Compound & Symmetry & System & Method & Remark & Result & experiment \\
\hline
B2 TiOs & - & - & GGA-PBE & - & density of states within about 0.2 eV of the Fermi energy 0.215 states/eV per atom & - \\
Ni3Zn2Al & P4/mmm, #123 & +2.4% axial strain along [110] at fixed cross-section & GGA-PBE & - & density of states within about 0.2 eV of the Fermi energy 0.512 states/eV per atom; strain energy 4.543 meV atom⁻¹; stress along the uniaxial loading direction (positive for tension) 5.213 GPa & - \\
ZrTaC2 & R-3m & +1% uniaxial strain along [0001] & GGA-PBEsol & - & density of states within about 0.2 eV of the Fermi energy 0.286 states/eV per atom; mean Fermi speed 7.216 10⁵ m/s; strain energy 1.560 meV atom⁻¹; stress along the uniaxial loading direction (positive for tension) 4.324 GPa & - \\
gold & Fm-3m, #225 & - & PW91 & - & density of states within about 0.2 eV of the Fermi energy 0.293 states/eV per atom; mean Fermi speed 13.30 10⁵ m/s & - \\
Li6CSe & P-6m2, #187 & - & GGA-PBE & - & density of states within about 0.2 eV of the Fermi energy 0.100 states/eV per atom & - \\
NbMoRuCo & Pmmm & +2.4% biaxial strain in the (001) plane & GGA-PBE & - & density of states within about 0.2 eV of the Fermi energy 1.182 states/eV per atom; mean Fermi speed 4.074 10⁵ m/s; average in-plane stress (tensile positive) 3.755 GPa & - \\
WVAs2Cl2 & P-6m2, #187 & - & LDA & - & density of states within about 0.2 eV of the Fermi energy 0.617 states/eV per atom & - \\
Hg2Bi & P6/mmm & - & LDA & doubtful & density of states within about 0.2 eV of the Fermi energy 0.488 states/eV per atom & - \\
PtNi2Al3 & Fmm2, #42 & uniaxial [100] strain of -1.2% & r²SCAN & - & density of states within about 0.2 eV of the Fermi energy 0.383 states/eV per atom; strain energy 1.462 meV atom⁻¹; stress along the uniaxial loading direction (positive for tension) -2.828 GPa & - \\
Zr2N & P42/mnm, #136 & - & PW91 & - & density of states within about 0.2 eV of the Fermi energy 0.516 states/eV per atom & - \\
K2TaBiO6 & P4/mmm & at 4 GPa & vdW-DF-cx & doubtful & density of states within about 0.2 eV of the Fermi energy 0.207 states/eV per atom & - \\
TlAsGe2N4 & I-4 & - & GGA-PBEsol & - & density of states within about 0.2 eV of the Fermi energy 0.691 states/eV per atom & - \\
PtMoTe4 & P-3m1, #164 & - & r²SCAN & doubtful & density of states within about 0.2 eV of the Fermi energy 0.487 states/eV per atom & - \\
MgTaOs2C4 & P4mm, #99 & - & GGA-PBE & - & density of states within about 0.2 eV of the Fermi energy 0.300 states/eV per atom & - \\
SnGe6Pb & P3m1, #156 & under biaxial strain of +2.25% in the (0001) plane, other dimensions fixed & LDA & - & density of states within about 0.2 eV of the Fermi energy 0.117 states/eV per atom; average in-plane stress (tensile positive) 2.869 GPa & - \\
ordered Ta0.4Nb0.6N & C2/m, #12 & pressurized to 8 GPa & GGA-PBEsol & - & density of states within about 0.2 eV of the Fermi energy 0.393 states/eV per atom & - \\
ordered Sn0.5Ge0.5 & Imm2, #44 & +2% (010) biaxial strain & LDA & doubtful & density of states within about 0.2 eV of the Fermi energy 0.139 states/eV per atom & - \\
manganese germanium nitride & P3m1, #156 & -2% (0001) biaxial strain & GGA-PBE & not the ground state; doubtful & density of states within about 0.2 eV of the Fermi energy 0.483 states/eV per atom; spin polarisation near the Fermi level -50.42 %; largest on-site spin moment 2.221 Bohr magnetons; strain energy 7.080 meV atom⁻¹ & unstrained MnGeN2 (phase not stated): ordered moment = 4.8 μB (for Mn, 4.2 K) \\
Hf3C2 & P63/mmc, #194 & pressurized to 6 GPa & r²SCAN & - & density of states within about 0.2 eV of the Fermi energy 0.232 states/eV per atom & - \\
AlWCo4 & F-43m, #216 & - & GGA-PBEsol & - & density of states within about 0.2 eV of the Fermi energy 1.325 states/eV per atom; spin polarisation near the Fermi level -10.63 %; largest on-site spin moment 0.302 Bohr magnetons & - \\
Ca2P & R-3m, #166 & -1.5% (0001) biaxial strain & LDA & - & density of states within about 0.2 eV of the Fermi energy 0.591 states/eV per atom; mean Fermi speed 3.000 10⁵ m/s; strain energy 2.988 meV atom⁻¹; average in-plane stress (tensile positive) -1.164 GPa & - \\
SnSi2CGe2 & Imm2 & - & rSCAN & - & density of states within about 0.2 eV of the Fermi energy 0.214 states/eV per atom & - \\
A15 Mo3Pt & - & - & GGA-PBEsol & - & density of states within about 0.2 eV of the Fermi energy 1.064 states/eV per atom & - \\
B1 lanthanum monoselenide & - & - & PBE+D3 & - & density of states within about 0.2 eV of the Fermi energy 0.516 states/eV per atom; mean Fermi speed 8.302 10⁵ m/s & - \\
Co3NiGeSi3 & Pm, #6 & constrained to the Pt3NiGeSi3 lattice & PW91 & - & density of states within about 0.2 eV of the Fermi energy 0.646 states/eV per atom & - \\
GaAlNP & Pmm2, #25 & +1% (001) biaxial strain & LDA & doubtful & density of states within about 0.2 eV of the Fermi energy 0.032 states/eV per atom & - \\
Cu4In3Sn & Pmm2 & +2.4% uniaxial strain along [001], other dimensions held & GGA-PBE & - & density of states within about 0.2 eV of the Fermi energy 0.327 states/eV per atom; stress along the uniaxial loading direction (positive for tension) 3.095 GPa & - \\
Mg3CO & Cmme, #67 & pressurized to 16 GPa & LDA & - & density of states within about 0.2 eV of the Fermi energy 0.102 states/eV per atom & - \\
V2CO & P-6m2, #187 & - & GGA-PBEsol & doubtful & density of states within about 0.2 eV of the Fermi energy 0.140 states/eV per atom & - \\
CoZnO2 & P3m1, #156 & - & LDA & not the ground state; doubtful: the average over energy may be far from the value at the Fermi level itself, and can even change the other way & density of states within about 0.2 eV of the Fermi energy 0.623 states/eV per atom & - \\
Hf2ZrMoN4 & P3m1 & at 10 GPa & GGA-PBEsol & - & density of states within about 0.2 eV of the Fermi energy 0.389 states/eV per atom & - \\
Mn3Ga & Pm-3n & - & GGA-PBE & - & density of states within about 0.2 eV of the Fermi energy 1.382 states/eV per atom; spin polarisation near the Fermi level 33.49 %; largest on-site spin moment 0.320 Bohr magnetons & Mn3Ga (D0_22, I4/mmm): ordered moment = 3.29 μB (for Mn, 2b site, total magnitude, tilted 21 deg from c-axis, neutron diffraction) \\